Al2 Cu3, (001)-oriented film, thickness ≈ 10 Å, indexed as {103} in the underlying tetragonal cell, Sn substituted for the outermost Al; PBEsol (remark: doubtful); DOS within ~0.2 eV of EF: 0.304 states/eV per atom
Mo1 Ti1 [Pm-3m, no. 221]; PBEsol; DOS within ~0.2 eV of EF: 1.669 states/eV per atom; ⟨vF⟩: 4.375 10⁵ m/s
Co3Ge2 [P-6m2], (11-20) surface, 5.8 Å film; PBEsol; DOS within ~0.2 eV of EF: 1.109 states/eV per atom; spin polarisation in the vicinity of the Fermi level: -49.18 %; highest spin magnetic moment among all atomic sites: 1.074 Bohr magnetons
Nd1 Rh2 Si2 [I4/mmm, no. 139]; optB88-vdW; DOS within ~0.2 eV of EF: 0.475 states/eV per atom
ordered W0.5Mo0.5 [Cmmm, no. 65], (010) slab, 8.9 Å thick film; vdW-DF; DOS within ~0.2 eV of EF: 0.874 states/eV per atom
C4 Mo1 Ta1 V2 [C2/m, no. 12], (010) slab, 6.0 Å thick film; PBEsol; DOS within ~0.2 eV of EF: 0.683 states/eV per atom
Cr2 Si6 Ti1 [C222, no. 21]; LDA; DOS within ~0.2 eV of EF: 0.571 states/eV per atom
fct FePt, (110) slab, 11.4 Å thick film; PBEsol; DOS within ~0.2 eV of EF: 0.824 states/eV per atom; highest spin magnetic moment among all atomic sites: 3.081 Bohr magnetons
ordered Zr0.5Ti0.5Si0.5Ge0.5 [P21/m, no. 11]; PW91; DOS within ~0.2 eV of EF: 0.370 states/eV per atom
alpha-Fe, (111) slab, 14.6 Å thick film; PBE; DOS within ~0.2 eV of EF: 1.089 states/eV per atom; spin polarisation in the vicinity of the Fermi level: 27.05 %; highest spin magnetic moment among all atomic sites: 2.699 Bohr magnetons
Fe1 Ni1 [P-6m2, no. 187], (11-20) slab, 8.8 Å thick film; vdW-DF-cx; DOS within ~0.2 eV of EF: 1.027 states/eV per atom; spin polarisation in the vicinity of the Fermi level: -60.65 %; highest spin magnetic moment among all atomic sites: 3.110 Bohr magnetons
hexagonal MnCoGe [P63/mmc], (11-20) surface, 8.2 Å film; PBE; DOS within ~0.2 eV of EF: 0.828 states/eV per atom; spin polarisation in the vicinity of the Fermi level: -17.86 %; highest spin magnetic moment among all atomic sites: 2.975 Bohr magnetons